1. SrFe2As2 (space group I4/mmm): DFT (PBE) formation energy -0.56 eV per atom
2. LiFeO2 (lithium iron dioxide) (space group P-4n2): r2SCAN+U formation energy -1.86 eV per atom [observed: LiFeO2 (cubic, Fm-3m): formation enthalpy -769 kJ/mol, or -1.993 eV/atom (298 K)]
3. K2NiF4-type La2NiO4: r2SCAN+U formation energy -3.03 eV per atom
4. FeF3 (ferric fluoride) (space group Fd-3m): r2SCAN+U formation energy -2.61 eV per atom [observed: FeF3 (R-3c): formation enthalpy -1039 kJ/mol]
5. HfVOs2P2 (space group P-62m): r2SCAN meta-GGA formation energy -0.74 eV per atom
6. BaLaFe2O5 (space group P4/mmm): r2SCAN+U formation energy -2.58 eV per atom
7. Mn2Ni3Ge (space group P4/mmm): r2SCAN meta-GGA formation energy -0.27 eV per atom
8. AlBO3 (space group P213): r2SCAN meta-GGA formation energy -2.79 eV per atom
9. BaCaAlF7 (space group P-421m): r2SCAN meta-GGA formation energy -4.00 eV per atom
10. Sr3MoON3F (space group R3m): r2SCAN meta-GGA formation energy -1.86 eV per atom
11. Mn3Ni4Ga (space group P4/mmm): r2SCAN meta-GGA formation energy -0.32 eV per atom
12. LiCl (space group F-43m): r2SCAN meta-GGA formation energy -2.06 eV per atom [observed: LiCl (cubic, Fm-3m): formation enthalpy -408.8 kJ/mol (298 K)]